At the hybrid DFT (HSE06) level, Zn5Re2N8 (P-4, #81) shows a calculated energy band gap of 2.15 eV.
At the DFT (r2SCAN) level, the (110) surface of SrGa2B2O7 (Cmcm) shows a surface formation energy of 1.00 J m-2.
According to rev-vdW-DF2, a (001) slab of ScTe2 (C2/m, #12) has a workfunction of 5.33 eV.
At the DFT (r2SCAN) level, yttrium oxytungstate (P4_2/mnm, #136) shows a magnetic moment per atom of 0.00 μ_B/atom.
According to HSE06+D3, calcium tantalum oxynitride (P2_12_12_1, #19) has a formation energy of -2.56 eV atom⁻¹.
When CdS (hexagonal, P63mc) is measured, the band gap is 2.42 eV. At the hybrid DFT (HSE06) level, cadmium sulfide (R-3, #148) shows a calculated smallest direct band-gap energy E_g,dir of 2.30 eV.
According to DFT (r2SCAN), a (0001) slab of Zr16Al4C13S7 (P3m1, #156) has a surface formation energy of 0.05 J m-2.
At the r2SCAN+D4 level, a (11-20) slab of 3R-tantalum diselenide (R3m, #160) shows a surface formation energy of 1.07 J m-2.